Simulation summary

gallium nitride, vacancy–Sn defect pair (VN–SnGa), charge +1, spin 1/2, about C1 symmetry, nucleus: Ga with 3 N at 1.92 to 1.96 Å, with the most spin by r²SCAN on HSE06 geometries (remark: the isotropic part lacks core polarization; in a test radical the isotropic part was over 25% off the all-electron value) -> Fermi contact term for ⁶⁹Ga 740 MHz, anisotropic part (A∥ − a_iso)/2 of the ⁶⁹Ga hyperfine interaction 39.5 MHz
Cu substituting for Al at the Al3Sc(111)/N-terminated WC-type TaN(0001) coincidence interface, solute coverage 1 atom per 0.87 nm², 1:4 coincidence cell, 0° rotation, TaN strained -1.6% and -1.6% by RPBE (remark: the same calculation in r2SCAN missed its lab check; an idealized interface, with no sites tried inside the TaN; the conductor would break within itself first; the fracture surfaces are metastable) -> change in ideal work of separation per segregant atom, Rice-Wang thermodynamic model, segregant on the Al3Sc fracture surface (negative if embrittling) 0.38 eV
amorphous In-Ga-Zn oxide (In:Ga:Zn = 1:3:2), O atom (bonded to 2 Ga and 2 Zn; 3.25 Å from the defect) at an O vacancy holding one H (charge -1; as H on metal; the missing O was bonded to 2 Ga and 2 Zn; nearest metals Ga at 1.8 Å, Zn at 2.2 Å, Ga at 2.4 Å, Zn at 3.3 Å and Ga at 3.6 Å) by LAK on r²SCAN geometries (remark: such values missed their lab check; a learned potential made the glass; metals trap two of the electrons, and in HSE06 such forms are almost never as stable as charge +1) -> ¹⁷O QCC (C_Q) 1.85 MHz
rutile TiO2 in P42/mnm, Ni on Ti's site, charge +1, spin 1/2, about C1 symmetry, nucleus: Ti with 6 O at 1.82 to 2.24 Å, 2.24 Å from the atom with the most spin by DD-PBE0 on HSE06 geometries (remark: this charge is never the stable one; the ground state is unsure) -> integrated spin magnetization in the atom's Voronoi volume -0.015 electrons
clean alpha-Al2O3 (0001), band of the antisymmetric C-H stretch of CH3 bonded to Si (5 modes per cell) at the reacting site after the step SiMe3Cl → SiMe3* + Cl*, computational cell 1.4 nm² in area by PBEsol (remark: not checked against measurements; other bonds also changed, which the equation doesn't show; the product may have lower forms) -> surface-normal component of the infrared intensity per cell 6.5 km/mol
rearranged form of amorphous InGaZnO4 with OH, then modified (added HF: 3.4 per nm²), recoil ejection of Zn from the surface, kick along the outward normal to the Zn atom, which has 3 Zn-O and 1 Zn-F bonds to the surface and lies 1.29 Å below the highest atom, 1.16 nm² cell at 0 K, one trajectory after a recoil of 10.38 eV by r²SCAN molecular dynamics (remark: may be off, as the trajectory didn't conserve energy well; a learned potential made the glass) -> potential energy change ΔV at 194.8 fs along the trajectory 8.05 eV, potential energy change ΔV at 221.8 fs along the trajectory 7.37 eV, potential energy change ΔV at 251.83 fs along the trajectory 6.60 eV, potential energy change ΔV at 285.1 fs along the trajectory 7.01 eV
Si(100)-(2×1):H,OH with one of each on every dimer and all OH along the same edge of the row, surface O atom (bonded to Si, and to Si of the adsorbate; 0.1 Å below the adsorbate-free surface's top heavy atom; one of 2 alike) beside the adsorbed product of the step O-H* + O-SiH2Cl* → (O)2SiH2* + HCl (earlier: SiH2Cl2 binds at O-H and loses Cl as HCl), coverage = 0.85/nm2 by r²SCAN+rVV10 (remark: the surface is metastable, as it has a lower form; the product may have lower forms) -> d_O-Si 1.66 angstrom, substrate–adsorbate bond distance d(O–Si) 1.64 angstrom
fcc Cu Σ5 (310)[001] symmetric tilt GB with N on an interstitial site, GB doped with 1 N per 0.20 nm², tension along z (GB normal) at 0 K, εxx = εyy = 0, 40-site bicrystal, min. width 3.6 Å, inter-GB distance 12 Å, εzz referred to the undoped bicrystal length, σzz > 0 for tension by PBEsol (remark: not fully relaxed) -> tensile stress at 18% strain 9.7 GPa
reaction Ni(CH2CHCH2)(Cp)* → Ni(Cp)* + CH2CHCH2* on Ni-terminated δ-Ni2Si(100) (axes b < a < c) precovered with 1.9 CH2CHCH2 per nm², slab area 1.05 × 10⁻¹⁴ cm² per cell by harmonic transition-state theory on optB88-vdW//rev-vdW-DF2 (remark: the same calculation in rev-vdW-DF2 missed its lab check on clean surfaces' barriers; the layer rearranges into a higher form than its reference, and a lower one may exist; no saddle was found on the path; may be too fast, as any rise to the separated fragments isn't counted) -> log10 of the probability of reaction per impinging gas molecule at 300 °C, provided the layer does not block it 0.0
2H-phase MoS2 (P63/mmc) with 2.08% N-for-S substitution (dopant concentration 7.7×10²⁰ cm⁻³), neutral dopants periodically arranged in the layered bulk, cell fixed to the undoped r2SCAN+rVV10 one, spin-orbit interaction omitted by LAK on r²SCAN+rVV10 geometries (remark: the same calculation in HSE06 missed its lab check) -> optical effective mass of the undoped host at the same hole concentration in the rigid-band approximation 0.853 m_e, unscreened ħω_p (undoped host, rigid bands, same hole concentration) 1.11 eV
product complex (PC) for MoCl4F + HF → MoCl3F2 + HCl (protolysis, gas phase), calculated as a doublet by PBE0-D3(BJ)//ωB97X-D3(BJ) (remark: not checked against measurements) -> H_rel (298 K, separated reactants as zero) -26.3 kJ/mol
a Ga vacancy with added H near the interface of Al2SiO5 on GaN(0001), 3.5 Å into the GaN from interface 1, the Ga face, (0001), of GaN against Al2SiO5 by HISS (remark: one site in one model; includes a wider rearrangement of the stack; a broken-symmetry spin state; not checked against measurements) -> energy gain on capture of a free H atom (positive if bound) without change of the charge state +1 3.60 eV
amorphous multicomponent oxide with In, Ga and Zn cations in a mole ratio of 5:1:6, Zn atom (bonded to 4 O at 1.96 to 2.05 Å), undefected host, quenched structure no. 7 by r²SCAN with semicore states (remark: such values missed their lab check; a learned potential made the glass) -> ⁶⁷Zn C_Q 24.1 MHz
amorphous In2O3, O atom (bonded to 3 In; 2.00 Å from the defect) at interstitial H (charge -1; as a hydroxyl; nearest metals In at 2.6 Å, In at 2.7 Å, In at 2.9 Å, In at 3.2 Å and In at 3.2 Å) by LAK on r²SCAN geometries (remark: such values missed their lab check; a learned potential made the glass; metals trap two of the electrons, and in HSE06 such forms are almost never as stable as charge +1; includes a lasting rearrangement of the glass) -> ¹⁷O QCC (C_Q) 3.59 MHz
single Mn adatom on monolayer h-BN under 1.5% of biaxial tension by rev-vdW-DF2 (remark: the same calculation in r2SCAN+rVV10 missed its lab check on barriers; a barrier under about 0.01 eV isn't resolved; a closer site of lower spin may have been missed) -> lowest hopping diffusion barrier 0.001 eV
AlI3 adsorbed on a NiAl(110) surface terminated by aluminum and nickel and already carrying 3.7 cyclopentadienyl ligands per square nanometer, slab area 1.64 × 10⁻¹⁴ cm² per cell by RPBE//rev-vdW-DF2 (remark: the same calculation in rev-vdW-DF2 missed its lab check on clean surfaces; an adsorbed state may be short-lived; it may split as it lands; the clean surface's cell may differ in width; it binds differently on the clean surface) -> shift in adsorption energy vs. the clean surface (positive if weaker) 0.50 eV